Calculated properties

Crystal  System  Method  Remark  Result
parallel bilayer of H-WTe2 midway between AbA BcB and AbA CaC stacking  stacking notation starts at the bottom, capitals mark anions  optB86b-vdW  not checked against measurements; sensitive to the choice of valence shells  stacking energy relative to AbA BcB 21.11 meV per unit cell; interlayer separation measured between the facing planes of atoms 3.615 Å
bilayer of WSSe (S-W-Se from the bottom) on WSSe (Se-W-S from the bottom) with its upper layer shifted 1/6 of the cell's long diagonal from AbA AbA stacking  at -2% biaxial strain, sites lettered from the bottom, anions in capitals, AbA BcB is at 1/3  r2SCAN+rVV10  not checked against measurements  stacking energy relative to AbA BcB 42.14 meV per unit cell; interlayer separation measured between the facing planes of atoms 3.461 Å; potential step (top vacuum minus bottom vacuum) -9.5 mV